Computed values

Within r2SCAN, Bi diffusing by the vacancy mechanism in zirconium diboride (space group P6/mmm, no. 191) (substitutional on the Zr site, paired with V_Zr) is found to have a QTAIM (Bader) net atomic charge of Bi at the saddle point of 0.57 e, a transition-state bismuth magnetic moment of 0 μ_B, a saddle-point relaxation volume of 9.9 Å3, a nearest bismuth-boron distance at the transition state of 2.46 Å and a nearest bismuth-zirconium distance at the transition state of 2.68 Å.